Calculations on the reaction MoCl5 → MoCl4* + Cl* on amorphous HfO2 with a surface F density of 6.7 nm⁻² (simulation cell cross-section 1.19 nm²) with ωB97M-V//r²SCAN+rVV10 (remark: r2SCAN+rVV10 missed its lab check on barriers; a lower path may exist; one patch of a glass that a learned potential made; the slab has a lower form) yield a saddle-point energy relative to the isolated reactants of -1.93 eV. Calculations on the reaction O-H* + Ru(EtCp)2 → O-Ru(EtCp)* + EtCpH (Ru(EtCp)2 = bis(ethylcyclopentadienyl)ruthenium) at a full inhibitor layer of octylphosphonic acid (bound by OctPO3H2 + OH* → PC8H18O3* + H2O; 4.1 per nm²), less one molecule per cell, on amorphous SiO2 with 4.1×10¹⁴ OH/cm² (simulation cell cross-section 1.45 nm²) with ωB97M-V//r²SCAN+rVV10 (remark: not checked against measurements; from a constrained structure, not a true saddle; one patch of a glass that a learned potential made; the reference layer relaxed to a lower form; the slab has a lower form) yield a saddle-point energy relative to the isolated reactants of 2.73 eV and an activation barrier from the adsorbed state of 3.60 eV. Calculations on the reaction HfCl4 → HfCl3* + Cl* at a full inhibitor layer of 1-octanethiol (bound by OctSH → C8H17S* + ½ H2; 5.7 per nm²) on bare Ru(0001) (1.57 nm² cell) with rev-vdW-DF2//r²SCAN+rVV10 (remark: not checked against measurements; the top may be a constrained point on the way into the layer) yield a saddle-point energy relative to the isolated reactants of 3.20 eV and an E_TS(inhibited) − E_TS(uninhibited), each at its best site of 5.53 eV. With optB88-vdW//r²SCAN+rVV10, we obtain for the reaction [CH3O]* + Ru(chd)(CO)3 → [CH3O]Ru(chd)(CO)2* + CO (Ru(chd)(CO)3 = tricarbonyl(1,3-cyclohexadiene)ruthenium) at a full inhibitor layer of trimethoxy(propyl)silane (bound by Si(nPr)(OMe)3 → SiC5H13O2* + CH3O*; 1.7 per nm²), less one molecule per cell, on bare TiN(100) (1.78 nm² cell) (remark: not checked against measurements; a spectator ligand has slipped on or left its metal) a saddle-point energy relative to the isolated reactants of 1.70 eV, an activation barrier from the adsorbed state of 2.74 eV, an adsorbed-product state energy with respect to the isolated reactants of 1.19 eV and a reaction energy between isolated reactants and isolated products of 1.37 eV. Calculations on the reaction Ta(NMe2)5 → Ta(NMe2)4* + NMe2* (Ta(NMe2)5 = pentakis(dimethylamido)tantalum) at a full inhibitor layer of aniline (bound by aniline → C6H6N* + ½ H2; 2.7 per nm²), less one molecule per cell, on W(110) (clean surface) (simulation cell cross-section 1.48 nm²) with optB88-vdW//r²SCAN+rVV10 (remark: not checked against measurements) yield a saddle-point energy relative to the isolated reactants of 0.73 eV, an activation barrier from the adsorbed state of 1.97 eV and an E_TS(inhibited) − E_TS(uninhibited), each at its best site of 2.68 eV. With rev-vdW-DF2//r²SCAN+rVV10, we obtain for the reaction [C2H3O2]* + HfCp2Me2 → Me* + [C2H3O2]Hf(C5H5)2Me* (HfCp2Me2 = bis(cyclopentadienyl)dimethylhafnium) at a full inhibitor layer of acetic acid (bound by AcOH → C2H3O2* + ½ H2; 6.7 per nm²), less one molecule per cell, on bare Cu(111) (1.48 nm² cell) (remark: not checked against measurements; from a constrained structure, not a true saddle) a saddle-point energy relative to the isolated reactants of 0.32 eV and an activation barrier from the adsorbed state of 0.79 eV. With optB88-vdW//r²SCAN+rVV10, we obtain for the reaction Ta(NtBu)(NMe2)3 → Ta(NtBu)(NMe2)2* + NMe2* (Ta(NtBu)(NMe2)3 = (tert-butylimido)tris(dimethylamido)tantalum) at a full inhibitor layer of butanethiol (bound by BuSH → C4H9S* + ½ H2; 5.9 per nm²), less one molecule per cell, on bare Mo(110) (1.54 nm² cell) (remark: not checked against measurements; from a constrained structure, not a true saddle; the inhibitors move aside, over an unknown barrier) a saddle-point energy relative to the isolated reactants of 5.17 eV and an E_TS(inhibited) − E_TS(uninhibited), each at its best site of 8.62 eV.